DFT results

## GaInN2 (320) [Pna2_1, #33]
r2SCAN+rVV10 results
surface energy per unit area: 1.9 J/m^2